A nanosheet of Cr$_3$S$_4$ (chromium sulfide) (same cell size and shape as Cr$_3$Se$_4$) was studied in PBEsol, where its net magnetic moment μ equals 1.43 μ_B/atom.
Sc2InN3 in C2/m (C2/m order with 44% unlike pairs) was studied in LDA (remark: doubtful: it includes the strain energy of another functional's geometry), where its relative energy vs. the C2/m ordering with 50% heteroatomic pairs equals -5.590 meV/atom.